First-principles data

formula & system & functional & remark & mean E_ads(H) per atom, ref. ½ H₂(g), exothermic < 0 [eV] \\
\hline
layer of atomic H on the Si-terminated MnP-type RhSi(011) surface & b < a < c, 10.1×10¹⁴ H atoms/cm² & BEEF-vdW on rescaled rev-vdW-DF2 geometries & the same calculation in rev-vdW-DF2 missed its lab check on pure metals & -0.20 \\